DFT results

An O atom (bonded to 3 In; 2.53 Å from the defect) at interstitial H (charge -1; as a hydroxyl; nearest metals In at 2.5 Å, In at 2.6 Å, In at 2.6 Å, In at 2.8 Å and In at 2.9 Å) in a-InZnO (In:Zn = 5:1) was studied in r2SCAN meta-GGA (remark: not checked against measurements; a learned potential made the glass; it may ionize in a larger cell; metals trap two of the electrons, and in HSE06 such forms are almost never as stable as charge +1; without the cell's charged background, about 0.2 eV higher per unit of positive charge; with the core hole its sign may differ), where its initial-state O 1s binding-energy shift (relative to its element's mean in the defect-free film) equals -0.59 eV and its initial-state O 1s binding-energy shift (relative to the same atom without the defect) equals -0.10 eV.
Within r2SCAN meta-GGA, an O atom (bonded to 1 In and 3 Zn; 2.54 Å from the defect) at an O vacancy holding one H (charge +1; as H on metal; the missing O was bonded to 1 In and 3 Zn; nearest metals Zn at 2.1 Å, Zn at 2.2 Å, Zn at 2.4 Å, In at 2.4 Å and Zn at 3.1 Å) in a-InZnO (In:Zn = 1:5) (remark: not checked against measurements; a learned potential made the glass; without the cell's charged background, about 0.2 eV higher per unit of positive charge; with the core hole its sign may differ) is found to have an initial-state O 1s binding-energy shift (relative to its element's mean in the defect-free film) of -0.09 eV and an initial-state O 1s binding-energy shift (relative to the same atom without the defect) of -0.09 eV.
Within r2SCAN meta-GGA, an O atom (of a hydroxyl; neighbours Ga at 1.92 Å (which has 5 O), Ga at 1.92 Å (5 O); H at 0.973 Å; 0.97 Å from the defect) at an O vacancy holding two H (charge +2; as one H on metal and a hydroxyl; the missing O was bonded to 2 Ga and 1 Zn; nearest metals Ga at 1.8 Å, Ga at 1.9 Å, Zn at 2.6 Å, Ga at 2.9 Å and Ga at 3.7 Å) in non-crystalline In–Ga–Zn oxide with [In]:[Ga]:[Zn] = 1:4:1 (remark: not checked against measurements; a learned potential made the glass; without the cell's charged background, about 0.2 eV higher per unit of positive charge; with the core hole its sign may differ) is found to have an initial-state O 1s binding-energy shift (relative to its element's mean in the defect-free film) of 0.98 eV and an initial-state O 1s binding-energy shift (relative to the same atom without the defect) of 1.05 eV.
An O atom (bonded to 1 In and 3 Ga; to 1 In and 2 Ga without the defect; 3.89 Å from the defect) at interstitial H (charge -1; as a hydroxyl; nearest metals In at 2.4 Å, In at 2.5 Å, In at 2.5 Å, In at 2.9 Å and Ga at 3.2 Å) in a-InGaO (In:Ga = 2:1) was studied in r2SCAN meta-GGA (remark: not checked against measurements; a learned potential made the glass; it may ionize in a larger cell; metals trap two of the electrons, and in HSE06 such forms are almost never as stable as charge +1; includes a lasting rearrangement of the glass; without the cell's charged background, about 0.2 eV higher per unit of positive charge; with the core hole its sign may differ), where its initial-state O 1s binding-energy shift (relative to its element's mean in the defect-free film) equals 0.42 eV and its initial-state O 1s binding-energy shift (relative to the same atom without the defect) equals 0.15 eV.
Within r2SCAN meta-GGA, an O atom (bonded to 2 In and 1 Ga; 3.79 Å from the defect) at interstitial H (charge -1; as a hydroxyl; nearest metals In at 2.5 Å, In at 2.5 Å, Ga at 2.5 Å, Ga at 2.6 Å and In at 2.6 Å) in a-InGaO (In:Ga = 1:2) (remark: not checked against measurements; a learned potential made the glass; metals trap two of the electrons, and in HSE06 such forms are almost never as stable as charge +1; without the cell's charged background, about 0.2 eV higher per unit of positive charge; with the core hole its sign may differ) is found to have an initial-state O 1s binding-energy shift (relative to its element's mean in the defect-free film) of -0.53 eV and an initial-state O 1s binding-energy shift (relative to the same atom without the defect) of -0.19 eV.
Within r2SCAN meta-GGA, an O atom (neighbours Zn at 2.00 Å (which has 4 O), Zn at 2.01 Å (4 O), In at 2.14 Å (6 O), In at 2.34 Å (6 O)) in non-crystalline In–Ga–Zn oxide with [In]:[Ga]:[Zn] = 5:1:6 (non-defective cell, melt-quench realization 6) (remark: not checked against measurements; a learned potential made the glass) is found to have an initial-state O 1s binding-energy shift (relative to its element's mean in the defect-free film) of 0.04 eV.
Within r2SCAN meta-GGA, an O atom (bonded to 4 In; 2.66 Å from the defect) at interstitial H (charge +1; as a hydroxyl; nearest metals In at 2.5 Å, In at 2.6 Å, In at 2.7 Å, In at 2.8 Å and In at 2.9 Å) in amorphous In$_2$O$_3$ (remark: not checked against measurements; a learned potential made the glass; without the cell's charged background, about 0.2 eV higher per unit of positive charge; with the core hole its sign may differ) is found to have an initial-state O 1s binding-energy shift (relative to its element's mean in the defect-free film) of 0.25 eV and an initial-state O 1s binding-energy shift (relative to the same atom without the defect) of 0.07 eV.
Within r2SCAN meta-GGA, an O atom (bonded to 3 Ga; 3.23 Å from the defect) at interstitial H (charge +1; as a hydroxyl; nearest metals Ga at 2.4 Å, Ga at 2.5 Å, In at 2.7 Å, Ga at 2.9 Å and Ga at 3.0 Å) in non-crystalline In–Ga–Zn oxide with [In]:[Ga]:[Zn] = 2:3:1 (remark: not checked against measurements; a learned potential made the glass; without the cell's charged background, about 0.2 eV higher per unit of positive charge; with the core hole its sign may differ) is found to have an initial-state O 1s binding-energy shift (relative to its element's mean in the defect-free film) of 0.74 eV and an initial-state O 1s binding-energy shift (relative to the same atom without the defect) of -0.01 eV.
An O atom (bonded to 1 Ga and 3 Zn; 3.01 Å from the defect) at an O vacancy (charge +2; the missing O was bonded to 1 Ga and 2 Zn; nearest metals Zn at 2.2 Å, Zn at 2.3 Å, Ga at 2.7 Å, Ga at 3.1 Å and Zn at 3.3 Å) in amorphous Ga-Zn oxide (Ga:Zn = 1:5) was studied in r2SCAN meta-GGA (remark: not checked against measurements; a learned potential made the glass; includes a lasting rearrangement of the glass; without the cell's charged background, about 0.2 eV higher per unit of positive charge; with the core hole its sign may differ), where its initial-state O 1s binding-energy shift (relative to its element's mean in the defect-free film) equals 0.17 eV and its initial-state O 1s binding-energy shift (relative to the same atom without the defect) equals -0.10 eV.
Within r2SCAN meta-GGA, an O atom (bonded to 3 Ga; 3.09 Å from the defect) at an O vacancy (charge 0; the missing O was bonded to 3 Ga; nearest metals Ga at 1.4 Å, Ga at 1.5 Å, Ga at 2.8 Å, Ga at 3.2 Å and Ga at 3.3 Å) in amorphous Ga$_2$O$_3$ (remark: not checked against measurements; a learned potential made the glass; with the core hole its sign may differ) is found to have an initial-state O 1s binding-energy shift (relative to its element's mean in the defect-free film) of 0.26 eV and an initial-state O 1s binding-energy shift (relative to the same atom without the defect) of 0.18 eV.
Within r2SCAN meta-GGA, an O atom (bonded to 3 Ga; 3.20 Å from the defect) at an O vacancy (charge 0; the missing O was bonded to 2 Ga and 1 Zn; nearest metals Ga at 1.4 Å, Ga at 1.6 Å, Zn at 2.3 Å, Ga at 2.8 Å and Ga at 3.2 Å) in a-GaZnO (Ga:Zn = 5:1) (remark: not checked against measurements; a learned potential made the glass; with the core hole its sign may differ) is found to have an initial-state O 1s binding-energy shift (relative to its element's mean in the defect-free film) of 0.04 eV and an initial-state O 1s binding-energy shift (relative to the same atom without the defect) of -0.26 eV.
Within r2SCAN meta-GGA, an O atom (bonded to 1 Ga and 3 Zn; 3.08 Å from the defect) at interstitial H (charge -1; as a hydroxyl; nearest metals Ga at 2.3 Å, Zn at 2.4 Å, Zn at 2.6 Å, Zn at 2.7 Å and Zn at 2.9 Å) in a-GaZnO (Ga:Zn = 1:1) (remark: not checked against measurements; a learned potential made the glass; metals trap two of the electrons; without the cell's charged background, about 0.2 eV higher per unit of positive charge; with the core hole its sign may differ) is found to have an initial-state O 1s binding-energy shift (relative to its element's mean in the defect-free film) of 0.58 eV and an initial-state O 1s binding-energy shift (relative to the same atom without the defect) of 0.01 eV.